Computed values

With DFT-r2SCAN, we obtain for Mg5ZnGa4 (P4/mmm) a cell volume per atom of 18.4 Å³/atom.
With DFT-PBEsol, we obtain for a neutral C interstitial in TiCu2Ge (P4/mmm) (32-atom cell, μi = μi(pure element)) a defect formation enthalpy ΔHf of 0.36 eV.
With r2SCAN+D3(BJ), we obtain for Bi substituting for Te (site 1 of 3) in Sr6SeTe5 (C2/m) (1 in 15) a net spin magnetic moment per cell of 1 μ_B and a largest local spin magnetic moment μ_spin of 0.514 μ_B.
Calculations on a neutral C interstitial in GdPd2O4 (I4_1/a) (28 atoms per supercell) with DFT-PBEsol yield a DOS within ~0.4 eV of EF of 0.285 states/eV per atom, an electron spin polarization in an energy window around EF of 4.52 %, a net spin magnetic moment per cell of 27.89 μ_B and a largest local spin magnetic moment μ_spin of 6.851 μ_B.
With r2SCAN+rVV10, we obtain for an isolated sheet of MnTa2F12 (P-1) (thickness 1 layer) an ionisation energy of 7.42 eV.
With r2SCAN+D3(BJ), we obtain for As substituting for Cu in CuSiO3 (Pmma) (1 in 6) (remark: not the ground state) a net spin magnetic moment per cell of 4 μ_B and a largest local spin magnetic moment μ_spin of 0.695 μ_B.
Calculations on Cu5Al (P-62m) with DFT-PBEsol yield a DOS within ~0.2 eV of EF of 0.284 states/eV per atom.
With DFT-r2SCAN, we obtain for A-type La2O3 an elastic stiffness constant C44 of 63.77 GPa, a polycrystalline Poisson's ratio ν (Hill average) of 0.343, a longitudinal sound speed in the polycrystalline material of 5.215 km/s, a S-wave velocity of the polycrystalline material of 2.547 km/s and a Debye temperature (elastic) of 335.1 K. When it is measured, the Debye temperature is 433 K.
With r2SCAN+rVV10, we obtain for the CsK2At3 (10-10) surface (P-3m1) (film 13.5 angstroms in thickness) an ionisation energy of 4.53 eV.
Calculations on a neutral vacant Ti site in TiPt6In (P4/mmm) (32-atom cell, μi = μi(pure element)) with DFT-r2SCAN yield a defect formation enthalpy ΔHf of 4.67 eV.
With DFT-HSE06, we obtain for NaCa2NTe (C2/m) a unit-cell parameter c of 4.775 angstrom, a density of 3.650 g/cm³, a mean NN distance of 2.600 angstrom and a Na–neighbour distance averaged over the 2 closest atoms of 2.387 angstrom.
Calculations on the ZrPtGe (11-20) surface (P6_3mc) (film 4.3 angstroms in thickness) with r2SCAN+SOC yield a DOS within ~0.2 eV of EF of 0.467 states/eV per atom.